DFT-PBEsol run on MgP2TiS6, sheet (remark: not the ground state) finished: density of states at the Fermi energy = 0.530 states/eV per atom, spin polarization near the Fermi level = 65.19 %, maximum local spin moment = 0.989 μB
DFT-PBE run on Mo1 Se2, nanosheet, under an in-plane biaxial strain of -3% finished: calculated minimum direct energy gap = 1.770 eV